Computed values

With rev-vdW-DF2, we obtain for the reaction BH3* → BH2* + H* on Ru(10-11) (remark: this method missed its lab check) an energy barrier for the surface reaction from the adsorbed initial state of 0.16 eV and an E$_a$,app (from the gas-phase reactant) of -2.85 eV. With RPBE//rev-vdW-DF2, we obtain for the elementary step CH$_2$CO* + * → CH$_2$* + CO* on Mo(110) an energy barrier for the surface reaction from the adsorbed initial state of 0.66 eV and an E$_a$,app (from the gas-phase reactant) of -1.19 eV. Calculations on *SiCl$_3$F → *SiCl$_2$F + *Cl on C54-TiSi$_2$(111) (Si-terminated) with rev-vdW-DF2 (remark: this method missed its lab check) yield an energy barrier for the surface reaction from the adsorbed initial state of 0.70 eV and an E$_a$,app (from the gas-phase reactant) of 0.33 eV. With r²SCAN+rVV10//rev-vdW-DF2, we obtain for the reaction RhCp(CO)2* → RhCp(CO)* + CO* on Rh(111) precovered with 5.1 H per nm² (1.57 nm² cell) (remark: the same calculation in rev-vdW-DF2 missed its lab check on clean surfaces' barriers; the slab's lower magnetic state isn't used) an energy barrier for the surface reaction from the adsorbed initial state of 0.10 eV, an E$_a$,app (from the gas-phase reactant) of -3.52 eV and an E$_{TS}$(covered) − E$_{TS}$(clean), both relative to the gas phase of 0.08 eV. With rev-vdW-DF2, we obtain for the reaction IrO(cod)* → Ir(cod)* + O* on Ir(211) (cod: 1,5-cyclooctadiene) (remark: this method missed its lab check) an energy barrier for the surface reaction from the adsorbed initial state of 0.33 eV.